- Ir8CoRu in P4/m: GGA-PBEsol polycrystalline longitudinal sound velocity 5.743 km s⁻¹, transverse acoustic velocity vT in polycrystalline form 3.353 km s⁻¹, Debye temperature derived from elastic moduli 463.6 K
- GaAl2InAsSb3 in Pm: HSE06 hybrid DFT theoretical Eg 0.77 eV